Calculated properties

At the DFT-r2SCAN level, the (110) surface of AgZn2GaS4 (Pmn21) shows an E_surf of 0.37 J/m2.